Computed values

formula	system	theory	remark	Bader charge of the attacked B [e]	Bader charge of the leaving C [e]	Bader charge of the molecule's F [e]	Bader charge of the transferred H [e]
amorphous Si28B24N54C8H10 cell representing SiBCN with 8 at.% H	reaction B-C + HF → B-F + H-C of one molecule with one B-C bond, at one 1.55 Å bond picked for a low transition state, with the attacked B bonded to 2 N and 1 C, and the leaving C to 3 B and 1 Si at angles of 93°, 99° and 105° to the bond, at the transition state	r2SCAN+rVV10	the glass is a bond-switching model	2.24	-2.37	-0.76	0.42